Q: What does ωB97M-V//ωB97X-D3(BJ) give for gaseous MgH(NiPr2) (name: (diisopropylamido)hydridomagnesium)?
A: The energy change of the cation on relaxation from the neutral geometry is -0.26 eV.

Task: estimate the ωB97M-V//ωB97X-D3(BJ) result for gaseous NiCl2(tmeda) (name: dichloro(tetramethylethylenediamine)nickel) (remark: a ground state's spin is unsure).
Answer: energy change of the cation on relaxation from the neutral geometry -0.44 eV

Q: What does ωB97M-V//ωB97X-D3(BJ) give for gaseous Si(OMe)3(Me-amd) (name: (N,N'-dimethylacetamidinato)trimethoxysilane)?
A: The energy change of the cation on relaxation from the neutral geometry is -0.47 eV.

Task: estimate the ωB97M-V//ωB97X-D3(BJ) result for gaseous ScCl2(OSiMe3) (name: dichloro(trimethylsiloxo)scandium).
Answer: energy change of the cation on relaxation from the neutral geometry -0.99 eV and energy change of the anion on relaxation from the neutral geometry -0.34 eV

Task: estimate the ωB97M-V//ωB97X-D3(BJ) result for gaseous TaF4(NiPr2) (name: (diisopropylamido)tetrafluorotantalum) (remark: the ion is at best metastable).
Answer: energy change of the cation on relaxation from the neutral geometry -1.07 eV

Q: What does ωB97M-V//ωB97X-D3(BJ) give for gaseous Fe(CO)4(PF3) (name: tetracarbonyl(trifluorophosphine)iron)?
A: The energy change of the cation on relaxation from the neutral geometry is -0.93 eV.

Task: estimate the ωB97M-V//ωB97X-D3(BJ) result for gaseous Co(C2Me2)(CO)2(NO) (name: (2-butyne)dicarbonyl(nitrosyl)cobalt) (remark: spin-contaminated).
Answer: energy change of the cation on relaxation from the neutral geometry -0.70 eV and energy change of the anion on relaxation from the neutral geometry -0.73 eV

Q: What does ωB97M-V//ωB97X-D3(BJ) give for gaseous MnCp(CO)(PF3) (name: carbonyl(cyclopentadienyl)(trifluorophosphine)manganese) (remark: a ground state's spin is unsure)?
A: The energy change of the cation on relaxation from the neutral geometry is -0.44 eV and the energy change of the anion on relaxation from the neutral geometry is -0.40 eV.

Task: estimate the ωB97M-V//ωB97X-D3(BJ) result for gaseous WCl5(OtBu) (name: (tert-butoxo)pentachlorotungsten) (remark: the ion is at best metastable).
Answer: energy change of the cation on relaxation from the neutral geometry -1.03 eV

Task: estimate the ωB97M-V//ωB97X-D3(BJ) result for gaseous Cr(CO)5(CNMe) (name: pentacarbonyl(methyl isocyanide)chromium).
Answer: energy change of the cation on relaxation from the neutral geometry -0.41 eV

Task: estimate the ωB97M-V//ωB97X-D3(BJ) result for gaseous PtHMe(cod) (name: (1,5-cyclooctadiene)hydrido(methyl)platinum).
Answer: energy change of the cation on relaxation from the neutral geometry -0.20 eV

Task: estimate the ωB97M-V//ωB97X-D3(BJ) result for gaseous RuH(iPr-amd)(CO)2 (name: dicarbonyl(N,N'-diisopropylacetamidinato)hydridoruthenium).
Answer: energy change of the cation on relaxation from the neutral geometry -0.25 eV and energy change of the anion on relaxation from the neutral geometry -0.16 eV

Task: estimate the ωB97M-V//ωB97X-D3(BJ) result for gaseous CoCp(C2Me2)(CO) (name: (2-butyne)(carbonyl)(cyclopentadienyl)cobalt).
Answer: energy change of the cation on relaxation from the neutral geometry -0.65 eV